Simulation summary

At the r2SCAN+rVV10 level, the (310) facet of Sr2BeSb2 (Ibam) shows a surface formation energy of 0.70 J/m^2.